Simulation summary

[r2SCAN] Sc3SiB5 in R32, no. 155, spin-orbit: if heavy: r2SCAN square-wire resistivity ρ (w = 8 nm, T = 300 K, any SOC correction included) = 19.9 μΩ cm